DFT results

α-cristobalite silicon(IV) oxide, neutral H in an interstitial position, 24 atoms/cell; PBEsol; computed largest Eg near the Fermi energy 3.369 eV; computed E_LUMO − E_HOMO 3.369 eV; vs observed: undoped SiO2 (phase not stated): band gap 9.0 eV (300 K)